[DD-PBE0 on HSE06 geometries] zinc oxide, Ag-on-Zn substitution complexed with a Sn-on-Zn substitution, charge +2, spin 1/2, about C1 symmetry, nucleus: Zn with 4 O at 1.94 to 2.00 Å, 3.05 Å from the atom with the most spin (remark: the sign means little, as η is near 1): quadrupole coupling constant of ⁶⁷Zn = -7.20 MHz